Formula & Space group & Case & experiment & Method & Remark & Result \\
\hline
Sn$_{2}$PbSiO$_{8}$ & C2/m & - & - & r²SCAN+rVV10 & - & volume per atom 11.2 Å³ per atom \\
PdSe & P42/mmc & at 1.5 GPa & - & vdW-DF2 & - & density of states within about 0.2 eV of the Fermi energy 0.555 states/eV per atom; Fermi velocity averaged over the Fermi surface 2.212 10⁵ m/s \\
Sr$_{2}$AgAs & Fm$\bar{3}$m & - & - & PBEsol+D3 & - & enthalpy of formation -0.83 eV/atom \\
Sc$_{3}$Co$_{2}$Ga & P4/mmm & - & - & DFT-r2SCAN & - & magnetization M 0.18 μ_B/atom \\
anatase-type TaNO & - & -4.5% equibiaxial strain in (001) & unstrained TaNO (phase not stated): band gap = 2.4 eV (approximate) & DFT-HSE06 & - & computed energy gap 3.16 eV \\
LaNiBi$_{2}$ & P4/nmm & - & - & DFT-HSE06 & - & volume per atom 26.0 Å³ per atom \\
CaPtAs2O8 & C2/m & - & - & DFT-PBEsol & - & incompressibility 65 GPa \\
beta-W-type Nb$_{3}$In & - & under 3 GPa pressure & - & HISS & doubtful: differences from other cells or methods may come from unequal k-meshes, smearings or other settings & density of states within about 0.2 eV of the Fermi energy 1.175 states/eV per atom \\